At the r²SCAN level, Cu3Cs2F8 [C2/m, monoclinic] shows a distance between the nearest copper and fluorine atoms of 1.88 angstrom and a distance between the nearest cesium and fluorine atoms of 2.86 angstrom.

At the r²SCAN level, AlPdRuSc [Pmmm, orthorhombic] shows a distance between the nearest palladium and aluminum atoms of 2.69 angstrom and a distance between the nearest scandium and ruthenium atoms of 2.69 angstrom.

At the r2SCAN+rVV10 level, C24H22N4O8S2 [P-1, triclinic] shows a distance between the nearest oxygen and sulfur atoms of 1.45 angstrom.

At the r²SCAN level, Zn3Au4AgSr2 [P-4m2, tetragonal] shows a distance between the nearest gold and zinc atoms of 2.52 angstrom, a distance between the nearest silver and gold atoms of 2.72 angstrom and a distance between the nearest strontium and gold atoms of 3.43 angstrom.

At the r2SCAN+rVV10 level, Cd2K2OSe2 [C2/m, monoclinic] shows a distance between the nearest cadmium and oxygen atoms of 2.11 angstrom, a distance between the nearest cadmium and selenium atoms of 2.66 angstrom and a distance between the nearest potassium and oxygen atoms of 2.82 angstrom.

According to r²SCAN, SnGeO3 [R-3] has a distance between the nearest germanium and oxygen atoms of 1.74 angstrom and a distance between the nearest tin and oxygen atoms of 2.15 angstrom.

According to r²SCAN, K3Nb3O12B2 [P-62m, hexagonal] has a distance between the nearest boron and oxygen atoms of 1.37 angstrom, a distance between the nearest niobium and oxygen atoms of 1.94 angstrom and a distance between the nearest potassium and oxygen atoms of 2.79 angstrom.

At the r2SCAN+rVV10 level, GeB2F8 [C2/m, monoclinic] shows a distance between the nearest boron and fluorine atoms of 1.38 angstrom and a distance between the nearest germanium and fluorine atoms of 2.29 angstrom.